crystal & space group & theory & theoretical VBM–CBM gap [eV] & experiment \\
\hline
antifluorite Mg2Ge & Fm-3m & r²SCAN & 0.44 & band gap = 0.57 eV (CaF2 type, indirect, optical) \\